Computed values

At the LAK on r2SCAN geometries level, an H atom (neighbours Ga at 1.60 Å (which has 3 O), Zn at 2.05 Å (4 O); nearest O at 2.78 and 2.83 Å) at interstitial H (charge -1; as H on metal; nearest metals Ga at 1.6 Å, Zn at 2.1 Å, Ga at 3.2 Å, Zn at 3.4 Å and In at 3.7 Å) in low-density a-InGaZnO4 (ρ = 4.75 g/cm³) (remark: such values missed their lab check, which had only other elements; a learned potential made the glass; usually not the lowest form at this charge) shows a ²H C_Q of 0.068 MHz and an electric field gradient asymmetry parameter of 0.22.